| formula | symmetry | theory | result |
|---|---|---|---|
| PtBiSb | No. 198 | r²SCAN | principal EFG component Vzz at the Pt site -4.50 ×10²¹ V/m²; ηQ(Pt) 0.00 |
| TiTa4Fe5 | No. 123 | r2SCAN with spin–orbit coupling | orbital moment μL of Ti with magnetisation parallel to [110] -0.025 μB |